Computed values

compound & case & method & remark & ΔG°(25 °C) [kJ/mol] \\
\hline
aqueous conversion of [TeF(OH)3(H2O)] (distorted square pyramidal, singlet) to [TeF(OH)3(H2O)2] (octahedral, singlet) & water in the balanced reaction taken as liquid & LC-ωPBE-D3(BJ)/SMD//B3LYP-D4 with no outer waters & not checked against measurements & 17.3 \\
aqueous conversion of [Fe(C2H6O7P2)(OH)(H2O)3] (octahedral, sextet, ligand bound by 2 phosphoryl O, protonated at alcohol O and phosphoryl O ×2) to [Fe(C2H5O7P2)(H2O)4] (octahedral, sextet, ligand bound by 2 phosphoryl O, protonated at alcohol O and phosphoryl O) & balanced by liquid water; ligand, in any protonation state: 1-hydroxyethane-1,1-diphosphonate & PBE0-D3(BJ)/SMD//B3LYP-D4 with no outer waters & not checked against measurements & 8.1 \\
aqueous conversion of [As(HPO4)(OH)4]⁻ (trigonal bipyramidal, singlet, ligand bound by 1 phosphoryl O, protonated at phosphoryl O) to [AsO(HPO4)(OH)2]⁻ (tetrahedral, singlet, ligand bound by 1 phosphoryl O, protonated at phosphoryl O) & balanced by liquid water; ligand, in any protonation state: phosphate & r2SCAN-D4/SMD//B3LYP-D4 with no outer waters & not checked against measurements & 1.3 \\
the aqueous conversion of [Pb(H2PO4)(H2O)4]⁺ (roughly square pyramidal, singlet, ligand bound by 1 phosphoryl O, protonated at phosphoryl O ×2) to [Pb(H2PO4)(H2O)5]⁺ (pentagonal pyramidal, singlet, ligand bound by 1 phosphoryl O, protonated at phosphoryl O ×2) & balanced by liquid water; ligand, in any protonation state: phosphate & ωB97M-V/SMD//B3LYP-D4 with no outer waters & not checked against measurements & 6.2 \\
the aqueous conversion of [Sc(H2O)7]³⁺ (capped octahedral, singlet) to [Sc(H2O)8]³⁺ (square antiprismatic, singlet) & balanced by liquid water & PBE0-D3(BJ)/SMD//B3LYP-D4 with no outer waters & not checked against measurements & 12.3 \\
aqueous conversion of [Se(OH)3]⁺ (trigonal pyramidal, singlet) to [Se(OH)3(H2O)]⁺ (seesaw, singlet) & water in the balanced reaction taken as liquid & ωB97M-V/SMD//B3LYP-D4 with no outer waters & not checked against measurements & 6.2 \\
aqueous conversion of [Mn(HO2)2(H2O)4] (octahedral, sextet, ligand bound by 2 O, protonated at O ×2) to [Mn(HO2)(H2O2)(OH)(H2O)2] (trigonal bipyramidal, sextet, ligand bound by 1 O and 1 OH, protonated at O ×2 and coordinated O) & balanced by liquid water; ligand, in any protonation state: peroxide & r2SCAN-D4/SMD//B3LYP-D4 with no outer waters & not checked against measurements & 4.9 \\
aqueous conversion of [Hf(H2NSO3)(OH)3(H2O)2] (octahedral, singlet, ligand bound by 1 sulfuryl O) to [Hf(H2NSO3)(OH)3(H2O)3] (capped octahedral, singlet, ligand bound by 1 sulfuryl O) & balanced by liquid water; ligand, in any protonation state: sulfamate & ωB97M-V/SMD//B3LYP-D4 with 12 explicit outer waters and a learned potential's vibrations & not checked against measurements; unsure by about 10 kJ/mol & 11.0 \\
aqueous conversion of [Hf(CO3)(OH)2(H2O)3] (pentagonal bipyramidal, singlet, ligand bound by 2 O) to [Hf(CO3)(OH)2(H2O)2] (trigonal prismatic, singlet, ligand bound by 2 O) & balanced by liquid water; ligand, in any protonation state: carbonate & r2SCAN-D4/SMD//B3LYP-D4 with no outer waters & not checked against measurements & 12.1 \\
aqueous conversion of [FeF3(H2O)2]⁻ (trigonal bipyramidal, quintet) to [FeF3(H2O)3]⁻ (octahedral, quintet) & water in the balanced reaction taken as liquid & r2SCAN-D4/SMD//B3LYP-D4 with no outer waters & not checked against measurements & 15.1 \\
aqueous conversion of [HfF(OH)(H2O)5]²⁺ (capped trigonal prismatic, singlet) to [HfF(OH)(H2O)6]²⁺ (dodecahedral, singlet) & water in the balanced reaction taken as liquid & ωB97M-V/SMD//B3LYP-D4 with 12 explicit outer waters and a learned potential's vibrations & not checked against measurements; unsure by about 10 kJ/mol & 6.0 \\
the aqueous conversion of [TaO(C3H2O4)(OH)2(H2O)]⁻ (distorted octahedral, singlet, ligand bound by 2 carboxyl O) to [Ta(C3H2O4)(OH)4]⁻ (octahedral, singlet, ligand bound by 2 carboxyl O) & balanced by liquid water; ligand, in any protonation state: malonate & r2SCAN-D4/SMD//B3LYP-D4 with no outer waters & not checked against measurements & -8.3 \\
aqueous conversion of [Mn(C2H4NO2)(H2O)4]⁺ (octahedral, sextet, ligand bound by 1 amine N and 1 carboxyl O) to [Mn(C2H4NO2)(H2O)5]⁺ (pentagonal bipyramidal, sextet, ligand bound by 1 amine N and 1 carboxyl O) & balanced by liquid water; ligand, in any protonation state: glycinate & ωB97M-V/SMD//B3LYP-D4 with 12 explicit outer waters and a learned potential's vibrations & not checked against measurements; unsure by about 10 kJ/mol & 14.0 \\
aqueous conversion of [La(C2H6O7P2)(H2O)6]⁺ (square antiprismatic, singlet, ligand bound by 2 phosphoryl O, protonated at alcohol O and phosphoryl O ×2) to [La(C2H6O7P2)(H2O)5]⁺ (capped octahedral, singlet, ligand bound by 2 phosphoryl O, protonated at alcohol O and phosphoryl O ×2) & balanced by liquid water; ligand, in any protonation state: 1-hydroxyethane-1,1-diphosphonate & PBE0-D3(BJ)/SMD//B3LYP-D4 with no outer waters & not checked against measurements & -4.3 \\
aqueous conversion of [Zr(C2H5NO2)(OH)2(H2O)4]²⁺ (distorted dodecahedral, singlet, ligand bound by 2 carboxyl O, protonated at amine N) to [Zr(C2H5NO2)(OH)2(H2O)5]²⁺ (dodecahedral, singlet, ligand bound by 1 carboxyl O, protonated at amine N) & balanced by liquid water; ligand, in any protonation state: glycinate & ωB97M-V/SMD//B3LYP-D4 with no outer waters & not checked against measurements & 17.2 \\
aqueous conversion of [Ti(NH2O)(OH)3(H2O)] (roughly octahedral, singlet, ligand bound by 1 O on N and 1 amine N) to [Ti(NH2O)(OH)3] (trigonal bipyramidal, singlet, ligand bound by 1 O on N and 1 amine N) & balanced by liquid water; ligand, in any protonation state: hydroxylamine & ωB97M-V/SMD//B3LYP-D4 with no outer waters & not checked against measurements & -8.1 \\
aqueous conversion of [Zr(C6H5O7)(OH)(H2O)4] (dodecahedral, singlet, ligand bound by 1 alcohol O and 2 carboxyl O, protonated at carboxyl O) to [Zr(C6H5O7)(OH)(H2O)3] (capped trigonal prismatic, singlet, ligand bound by 1 alcohol O and 2 carboxyl O, protonated at carboxyl O) & balanced by liquid water; ligand, in any protonation state: citrate & ωB97M-V/SMD//B3LYP-D4 with 12 explicit outer waters and a learned potential's vibrations & not checked against measurements; unsure by about 10 kJ/mol & 1.0 \\
aqueous conversion of [Zn(C2H2N3)(H2O)5]⁺ (octahedral, singlet, ligand bound by 1 ring N) to [Zn(C2H2N3)(H2O)4]⁺ (trigonal bipyramidal, singlet, ligand bound by 1 ring N) & balanced by liquid water; ligand, in any protonation state: 1,2,4-triazole & PBE0-D3(BJ)/SMD//B3LYP-D4 with no outer waters & not checked against measurements & -5.8 \\
aqueous conversion of [Ca(C2H3O2)(H2O)6]⁺ (dodecahedral, singlet, ligand bound by 2 carboxyl O) to [Ca(C2H3O2)(H2O)5]⁺ (pentagonal bipyramidal, singlet, ligand bound by 2 carboxyl O) & balanced by liquid water; ligand, in any protonation state: acetate & ωB97M-V/SMD//B3LYP-D4 with no outer waters & not checked against measurements & -3.3 \\
aqueous conversion of [MoOCl(OH)2(H2O)2] (distorted octahedral, doublet) to [MoOCl(OH)2(H2O)] (square pyramidal, doublet) & water in the balanced reaction taken as liquid & r2SCAN-D4/SMD//B3LYP-D4 with no outer waters & not checked against measurements & 4.1 \\
aqueous conversion of [Sr(H2O)9]²⁺ (tricapped trigonal prismatic, singlet) to [Sr(H2O)8]²⁺ (square antiprismatic, singlet) & water in the balanced reaction taken as liquid & r2SCAN-D4/SMD//B3LYP-D4 with no outer waters & not checked against measurements & 2.9 \\
aqueous conversion of [GeCl(H2O)2]⁺ (trigonal pyramidal, singlet) to [GeCl(H2O)3]⁺ (seesaw, singlet) & water in the balanced reaction taken as liquid & ωB97M-V/SMD//B3LYP-D4 with 12 explicit outer waters and a learned potential's vibrations & not checked against measurements; unsure by about 10 kJ/mol & 2.0 \\
aqueous conversion of [TiBr(OH)3(H2O)2] (distorted octahedral, singlet) to [TiBr(OH)3] (tetrahedral, singlet) & water in the balanced reaction taken as liquid & PBE0-D3(BJ)/SMD//B3LYP-D4 with no outer waters & not checked against measurements & -1.5 \\
the aqueous conversion of [In(C3H5O3)(H2O)4]²⁺ (octahedral, singlet, ligand bound by 1 alcohol OH and 1 carboxyl O, protonated at coordinated alcohol O) to [In(C3H5O3)(H2O)5]²⁺ (pentagonal bipyramidal, singlet, ligand bound by 2 carboxyl O, protonated at alcohol O) & balanced by liquid water; ligand, in any protonation state: L-lactate & LC-ωPBE-D3(BJ)/SMD//B3LYP-D4 with no outer waters & not checked against measurements & 8.4 \\
aqueous conversion of [Zn(CN)(H2O)5]⁺ (octahedral, singlet, ligand bound by 1 C) to [Zn(CN)(H2O)4]⁺ (trigonal bipyramidal, singlet, ligand bound by 1 C) & balanced by liquid water; ligand, in any protonation state: cyanide & ωB97M-V/SMD//B3LYP-D4 with no outer waters & not checked against measurements & -2.5 \\
the aqueous conversion of [Ti(C2H4NO2)(OH)3(H2O)] (distorted octahedral, singlet, ligand bound by 1 amine N and 1 carboxyl O) to [Ti(C2H4NO2)(OH)3] (trigonal bipyramidal, singlet, ligand bound by 1 amine N and 1 carboxyl O) & balanced by liquid water; ligand, in any protonation state: glycinate & r2SCAN-D4/SMD//B3LYP-D4 with no outer waters & not checked against measurements & 10.6 \\
aqueous conversion of [CeCl2(H2O)6]²⁺ (square antiprismatic, singlet) to [CeCl2(H2O)7]²⁺ (tricapped trigonal prismatic, singlet) & water in the balanced reaction taken as liquid & ωB97M-V/SMD//B3LYP-D4 with no outer waters & not checked against measurements & 8.7 \\
aqueous conversion of [Sn(NH3)(OH)(H2O)3]⁺ (roughly square pyramidal, singlet) to [Sn(NH3)(OH)(H2O)2]⁺ (seesaw, singlet) & water in the balanced reaction taken as liquid & r2SCAN-D4/SMD//B3LYP-D4 with no outer waters & not checked against measurements & -15.7 \\
aqueous conversion of [VO2(H2PO4)(H2O)3] (distorted octahedral, singlet, ligand bound by 1 phosphoryl O, protonated at phosphoryl O ×2) to [VO2(H2PO4)(H2O)2] (trigonal bipyramidal, singlet, ligand bound by 1 phosphoryl O, protonated at phosphoryl O ×2) & balanced by liquid water; ligand, in any protonation state: phosphate & r2SCAN-D4/SMD//B3LYP-D4 with no outer waters & not checked against measurements & -7.8 \\
aqueous conversion of [As(OH)2(H2O)]⁺ (trigonal pyramidal, singlet) to [As(OH)2(H2O)2]⁺ (seesaw, singlet) & water in the balanced reaction taken as liquid & LC-ωPBE-D3(BJ)/SMD//B3LYP-D4 with no outer waters & not checked against measurements & 9.2 \\
aqueous conversion of [RuO(HO2)2(O2)(H2O)] (trigonal bipyramidal, triplet, ligand bound by 3 O, protonated at O ×2) to [RuO(HO2)2(O2)(H2O)2] (octahedral, triplet, ligand bound by 3 O, protonated at O ×2) & balanced by liquid water; ligand, in any protonation state: peroxide & ωB97M-V/SMD//B3LYP-D4 with no outer waters & not checked against measurements; a ligand is largely a radical, so the oxidation state is only formal & 8.6 \\
aqueous conversion of [Zr(C2H3O2)(OH)(H2O)6]²⁺ (square antiprismatic, singlet, ligand bound by 1 carboxyl O) to [Zr(C2H3O2)(OH)(H2O)4]²⁺ (pentagonal bipyramidal, singlet, ligand bound by 2 carboxyl O) & balanced by liquid water; ligand, in any protonation state: acetate & ωB97M-V/SMD//B3LYP-D4 with 12 explicit outer waters and a learned potential's vibrations & not checked against measurements; unsure by about 10 kJ/mol & 9.0 \\